Simulation summary

Within transition-state theory on r²SCAN+rVV10, the reaction [C5H7O2]* + Ru(EtCp)2 → EtCp* + [C5H7O2]Ru(EtCp) (Ru(EtCp)2 = bis(ethylcyclopentadienyl)ruthenium) at a full inhibitor layer of acetylacetone (enol) (bound by Hacac + NH2* → C5H7O2* + NH3; 3.4 per nm²), less one molecule per cell, on non-crystalline Si3N4 with 4.3 surface NH2 and 4.3 surface NH per square nanometer (in-plane cell area 1.16 nm², pressure of the gas 10 Pa) (remark: not checked against measurements; from a constrained structure, not a true saddle; its edge-sharing tetrahedra may be unusually reactive; one patch of a glass that a learned potential made; the final products' energy is unknown; the slab has a lower form; with estimated vibrations) is found to have a log10(r_net / s⁻¹) per site at 150 °C, competing reactions neglected of -70.2, a log10(r_net / s⁻¹) per site at 250 °C, competing reactions neglected of -57.1 and a log10(r_net / s⁻¹) per site at 350 °C, competing reactions neglected of -48.1.
Within transition-state theory on optB88-vdW//r²SCAN+rVV10, the reaction O-H* + HfCl4 → O-HfCl3* + HCl at a full inhibitor layer of pivalic acid (bound by tBuCOOH + OH* → C5H9O2* + H2O; 2.8 per nm²), less one molecule per cell, on amorphous SiO2 with 4.1 OH per nm² (1.45 nm² cell, gas at 10 Pa) (remark: not checked against measurements; one patch of a glass that a learned potential made; the slab has a lower form; with estimated vibrations) is found to have a log10(r_net / s⁻¹) per site at 150 °C, competing reactions neglected of 4.2, a log10(r_net / s⁻¹) per site at 250 °C, competing reactions neglected of 4.1 and a log10(r_net / s⁻¹) per site at 350 °C, competing reactions neglected of 4.0.
The reaction HfI4 → HfI3* + I* at a full inhibitor layer of (dimethylamino)trimethylsilane (bound by SiMe3(NMe2) → SiC5H14N* + ½ H2; 1.9 per nm²) on bare ruthenium(0001) (in-plane cell area 1.57 nm², pressure of the gas 10 Pa) was studied in transition-state theory on optB88-vdW//r²SCAN+rVV10 (remark: not checked against measurements; from a constrained structure, not a true saddle; other bonds change too; the inhibitors move aside, over an unknown barrier; the top may be a constrained point on the way into the layer; with estimated vibrations), where its log10(r_net / s⁻¹) per site at 150 °C, competing reactions neglected equals 3.4, its log10(r_net / s⁻¹) per site at 250 °C, competing reactions neglected equals 2.6 and its log10(r_net / s⁻¹) per site at 350 °C, competing reactions neglected equals 2.1.
Within transition-state theory on rev-vdW-DF2//r²SCAN+rVV10, the reaction Mo(cht)(CO)3 → Mo(cht)(CO)2* + CO* (Mo(cht)(CO)3 = tricarbonyl(cycloheptatriene)molybdenum) at a full inhibitor layer of acetic acid (bound by AcOH → C2H3O2* + ½ H2; 7.4 per nm²) on bare tungsten(110) (in-plane cell area 1.48 nm², pressure of the gas 10 Pa) (remark: not checked against measurements; from a constrained structure, not a true saddle; the final products' energy is unknown; with estimated vibrations) is found to have a log10(r_net / s⁻¹) per site at 150 °C, competing reactions neglected of -77.3, a log10(r_net / s⁻¹) per site at 250 °C, competing reactions neglected of -63.4 and a log10(r_net / s⁻¹) per site at 350 °C, competing reactions neglected of -53.9.
Within transition-state theory on rev-vdW-DF2//r²SCAN+rVV10, the reaction C4H4N* + H* → pyrrole at a full inhibitor layer of pyrrole (bound by pyrrole + OH* → C4H4N* + H2O; 2.7 per nm²) on amorphous Al2O3 with 7.2 OH per nm² (1.11 nm² cell) (remark: r2SCAN+rVV10 missed its lab check on layers' densities and losses; one patch of a glass that a learned potential made; the slab has a lower form) is found to have a log10(r_net / s⁻¹) per site at 150 °C, competing reactions neglected of 7.6, a log10(r_net / s⁻¹) per site at 250 °C, competing reactions neglected of 8.7, a log10(r_net / s⁻¹) per site at 350 °C, competing reactions neglected of 9.4 and a log10(r_net / s⁻¹) per site at 450 °C, competing reactions neglected of 9.9.